DFT results

Within r2SCAN, TaVAl (space group Imma, orthorhombic) is found to have an electron-phonon mass enhancement parameter λ of 0.489 and an electron MFP at 300 K of 3.591 nm.
Y2Pt2Ag (space group Immm) (on the lattice of Y2Pt2Cu) was studied in r2SCAN, where its electron-phonon mass enhancement parameter λ equals 0.318 and its electron MFP at 300 K equals 7.367 nm.
Within PBEsol, Ca2Ag3 (space group Immm, orthorhombic) (at the lattice parameters of Ca2Pd3) is found to have an electron-phonon mass enhancement parameter λ of 0.306 and an electron MFP at 300 K of 9.717 nm.
NbRh7 (space group Fm-3m, cubic) was studied in r2SCAN, where its electron-phonon mass enhancement parameter λ equals 0.394 and its electron MFP at 300 K equals 7.076 nm.